According to GGA-PBEsol, a neutral Ge-on-Si antisite in Sn₃SiGe₄ (P3m1) (supercell size: 32 atoms) has an average outward displacement of the defect's nearest neighbors of 0.033 angstrom and a maximum host-atom displacement of 0.036 angstrom.
According to GGA-PBE, Hg substituting for Ga in indium gallium zinc oxide (InGaZnO₄) (R3m) (substituted fraction x = 1/4) has a maximum atom-resolved spin moment of 0.231 μB.
According to GGA-PBE, a neutral In vacancy in zinc-blende indium monoantimonide (supercell size: 32 atoms) has an average outward displacement of the defect's nearest neighbors of -0.432 angstrom and a maximum host-atom displacement of 0.432 angstrom.
According to revPBE, the (110) surface of nickel monohydride (NiH) (Fm3̄m) (film thickness 10.5 Å) has an electron work function of 4.0 eV.
At the r²SCAN level, the In₂GaP₃ (100) surface (I4̄m2) (film thickness 4.0 Å) shows an IP of 5.5 eV.
According to SevenNet-0 (machine-learned potential), BaSrHfSnO₆ (P2/m) has a Hill shear modulus of 84.89 GPa, a Young's modulus (Voigt–Reuss–Hill average) of 214.1 GPa, a maximum phonon frequency at Γ (simulation cell) of 733.0 cm⁻¹, an isotropic Poisson ratio (VRH) of 0.261, a longitudinal wave velocity of the polycrystalline aggregate of 6.063 km/s and an isotropic aggregate VS of 3.449 km/s.
According to GGA-PBEsol, the (001) surface of tetragonal WSi2 (I4/mmm) (7.9 Å film) (remark: doubtful: it includes the strain energy of another functional's geometry) has an E_surf of 2.7 J/m2.
At the SevenNet-l3i5 (machine-learned potential) level, Si substituting for Sb in a sheet of GeBiSbTe₄ (substituted fraction x = 1/4) shows a substitution energy of 0.7 eV.
At the GGA-PBE level, the Ga₂AlAs₃ (100) surface (Imm2) (film thickness 4.1 Å) shows a conduction band minimum below the vacuum level of 3.6 eV.
According to r²SCAN, B substituting for Si (site 4 of 8) in GeSi₁₅ (Amm2) (substituted fraction x = 1/30) (remark: doubtful: it includes the strain energy of another functional's geometry) has a substitution energy of 0.9 eV.
According to LDA+U, Sr₂HfTiO₆ (I4/m) (remark: doubtful: it includes the strain energy of another functional's geometry) has a ΔH_mix relative to SrHfO₃ (I4/mcm) and SrTiO₃ (I4/mcm) of 4.860 meV/atom.
According to r²SCAN, the YScInN₃ (010) surface (Imm2) (film thickness 9.5 Å) has an IP of 4.0 eV.
At the MACE-MPA-0 (machine-learned potential) level, the Sc₄InN₅ (100) surface (C2/m) (film thickness 4.6 Å) shows an E_surf of 2.7 J/m2.
According to PBE+D3(BJ), a sheet of Hf2ZrS2Se4 (Cm) (1 layer) has a directional harmonic mean hole mass ⟨1/mh*⟩⁻¹ of 0.181 m₀.
According to PBE+D3(BJ), a neutral Hf vacancy in HfNbS₄ (P3̄m1) (supercell size: 24 atoms) has a density of electronic states g(E) within roughly 0.4 eV on either side of the Fermi level of 0.650 states/eV per atom.
According to GGA-PBEsol, Ag₆SiSb (Pmm2) has an a-axis lattice constant of 4.627 angstrom, a unit-cell edge length b of 5.921 angstrom, a unit cell dimension c of 5.079 angstrom, a D_calc of 9.512 g/cm³, a nearest-neighbor distance averaged over all atoms of 2.840 angstrom and an average distance d_avg from Si to the 12 nearest atoms of 2.879 angstrom.
According to HSE, a sheet of BiSbSe3 (R3m) (3 layers) has a calculated energy band gap of 0.5 eV.
At the LDA level, a film with its surfaces parallel to the (0001) planes of Mg₃Au (approximately 8 Å thick) shows an electron work function of 3.5 eV.
At the MACE-MPA-0 (machine-learned potential) level, the Na₃Cl₂Br (112̄0) surface (P6̄m2) (film thickness 6.0 Å) shows an E_surf of 0.3 J/m2.
According to r²SCAN, the Au₂CuSn₃ (101̄0) surface (P3̄m1) (film thickness 7.4 Å) has an electron work function of 4.3 eV.
At the GGA-PBEsol level, LuSc₂TaO₇ (C222₁) shows a D_calc of 7.209 g/cm³, a nearest-neighbor distance averaged over all atoms of 2.022 angstrom, an a-axis lattice constant of 7.071 angstrom, a unit-cell edge length b of 10.03 angstrom, a unit cell dimension c of 7.248 angstrom and an average distance d_avg from Lu to the 6 nearest atoms of 2.351 angstrom.
According to r²SCAN, neutral interstitial O in HfWO₅ (Pmma) (supercell size: 28 atoms, reference: pure elements) (remark: doubtful: it includes the strain energy of another functional's geometry) has an E_form of 0.9 eV.
At the GGA-PBE level, a neutral Cu-on-Li antisite in LiCu2P2 (I4/mmm) (25-atom cell) shows an average outward displacement of the defect's nearest neighbors of 0.014 angstrom and a maximum host-atom displacement of 0.341 angstrom.
At the r²SCAN level, neutral H at an interstitial site in MgZn₇O₈ (P3m1) (supercell size: 48 atoms) shows a calculated occupied-unoccupied gap of 0.000 eV.